First-principles data

Calculations on a Zn atom (neighbours O at 1.88, 1.93 and 2.01 Å; nearest metal In at 2.66 Å; 1.86 Å from the defect) at an O vacancy holding one H (charge 0; as H on metal; the missing O was bonded to 2 In and 1 Zn; nearest metals Zn at 1.9 Å, In at 1.9 Å, In at 2.9 Å, In at 2.9 Å and Ga at 3.2 Å) in amorphous phase of In-Ga-Zn-O with 4:2:3 cation stoichiometry with LAK on r2SCAN geometries (remark: a learned potential made the glass; this form is never the stable one in HSE06) yield an integrated s spin density within the atom's PAW sphere of 0.043 electrons, a p-projected spin density integrated over the atomic PAW sphere of 0.065 electrons and a d spin density integrated over the atom's PAW sphere of 0.014 electrons. Calculations on an H atom (neighbours Ga at 1.68 Å (which has 3 O), In at 1.92 Å (4 O); nearest O at 2.67 and 2.71 Å) at an O vacancy with one H 3.2 Å away (charge 0; as H on metal; the missing O was bonded to 3 In and 1 Ga; the metals nearest to the vacant site are In at 1.9 Å, Zn at 2.1 Å, In at 2.3 Å, Ga at 3.0 Å and Ga at 3.5 Å) in amorphous InGaZnO4 of low density (5.53 g/cm³) with HSE06 on r2SCAN geometries (remark: a learned potential made the glass; this form is never the stable one in HSE06) yield an integrated s spin density within the atom's PAW sphere of 0.002 electrons. Calculations on a Ga atom (neighbours O at 1.85, 1.85 and 1.88 Å; nearest metal Zn at 2.69 Å; 1.83 Å from the defect) with the most spin in its sphere at an O vacancy holding one H (charge 0; as H on metal; the missing O was bonded to 1 Ga and 3 Zn; nearest metals Zn at 1.6 Å, Ga at 1.8 Å, Zn at 2.2 Å, Zn at 2.7 Å and Zn at 3.5 Å) in amorphous phase of In-Ga-Zn-O with 1:3:6 cation stoichiometry with LAK on r2SCAN geometries (remark: a learned potential made the glass; this form is never the stable one in HSE06) yield an integrated s spin density within the atom's PAW sphere of 0.079 electrons, a p-projected spin density integrated over the atomic PAW sphere of 0.096 electrons and a d spin density integrated over the atom's PAW sphere of 0.012 electrons. Calculations on an In atom (neighbours O at 2.11, 2.12, 2.14, 2.19, 2.24 and 2.38 Å; nearest metal In at 3.13 Å; 4.39 Å from the defect) at an O vacancy with one H 2.0 Å away (charge 0; as H on metal; the missing O was bonded to 3 In and 1 Zn; the metals nearest to the vacant site are In at 1.9 Å, Ga at 1.9 Å, In at 2.5 Å, In at 3.0 Å and Zn at 3.0 Å) in amorphous phase of In-Ga-Zn-O with 4:1:1 cation stoichiometry with LAK on r2SCAN geometries (remark: a learned potential made the glass; the structure isn't a minimum in HSE06; it may ionize in a larger cell; this form is never the stable one in HSE06) yield an integrated s spin density within the atom's PAW sphere of 0.001 electrons, a p-projected spin density integrated over the atomic PAW sphere of 0.000 electrons and a d spin density integrated over the atom's PAW sphere of 0.000 electrons. With r²SCAN, we obtain for a Zn atom (neighbours O at 1.95, 1.96 and 1.98 Å; nearest metal Zn at 2.70 Å; 2.43 Å from the defect) at an O vacancy holding one H (charge 0; as H on metal; the missing O was bonded to 4 Zn; nearest metals Zn at 1.8 Å, Zn at 1.9 Å, Zn at 2.1 Å, Zn at 2.4 Å and Zn at 3.6 Å) in gallium zinc oxide (amorphous, 1 Ga per 5 Zn) (remark: a learned potential made the glass; this form is never the stable one in HSE06) an integrated s spin density within the atom's PAW sphere of 0.029 electrons, a p-projected spin density integrated over the atomic PAW sphere of 0.035 electrons and a d spin density integrated over the atom's PAW sphere of 0.018 electrons. With HSE06 on r2SCAN geometries, we obtain for an O atom (neighbours Zn at 1.94 Å (which has 4 O), In at 2.06 Å (2 O), In at 2.10 Å (6 O); 3.34 Å from the defect) at an O vacancy holding one H (charge 0; as H on metal; the missing O was bonded to 1 In, 1 Ga and 1 Zn; nearest metals Ga at 1.7 Å, Zn at 1.9 Å, In at 2.5 Å, In at 3.7 Å and In at 3.9 Å) in amorphous In-Ga-Zn oxide (In:Ga:Zn = 2:1:1) (remark: a learned potential made the glass; it may ionize in a larger cell; this form is never the stable one in HSE06) an integrated s spin density within the atom's PAW sphere of 0.007 electrons and a p-projected spin density integrated over the atomic PAW sphere of 0.057 electrons. With LAK on r2SCAN geometries, we obtain for an O atom (neighbours Ga at 1.87 Å (which has 4 O), Ga at 1.88 Å (4 O), Ga at 1.89 Å (3 O); 3.6 Å from the defect) at an O vacancy holding one H (charge 0; as H on metal; the missing O was bonded to 3 Ga; nearest metals Ga at 1.9 Å, Ga at 2.1 Å, Ga at 2.3 Å, Ga at 3.1 Å and Ga at 3.1 Å) in a-Ga2O3 (remark: a learned potential made the glass; this form is never the stable one in HSE06) an integrated s spin density within the atom's PAW sphere of 0.010 electrons and a p-projected spin density integrated over the atomic PAW sphere of 0.046 electrons. Calculations on an O atom (neighbours Ga at 1.82 Å (which has 4 O), Ga at 1.86 Å (3 O), Zn at 1.97 Å (4 O); 3.42 Å from the defect) at an O vacancy with one H 2.2 Å away (charge 0; as H on metal; the missing O was bonded to 2 Ga and 1 Zn; the metals nearest to the vacant site are Ga at 1.9 Å, Zn at 2.5 Å, Ga at 2.7 Å, Zn at 3.1 Å and Zn at 3.2 Å) in amorphous In-Ga-Zn oxide (In:Ga:Zn = 1:1:2) with HSE06 on r2SCAN geometries (remark: a learned potential made the glass; this form is never the stable one in HSE06) yield an integrated s spin density within the atom's PAW sphere of 0.008 electrons and a p-projected spin density integrated over the atomic PAW sphere of 0.059 electrons.